Q: What does PBEsol give for AgCu8 (#139) (remark: without LO-TO splitting)?
A: The highest Γ-point phonon frequency is 235 cm-1.

Q: What does MACE-MPA-0 (machine-learned potential) give for Ni2SnZr (#194)?
A: The bulk elastic modulus is 162 GPa.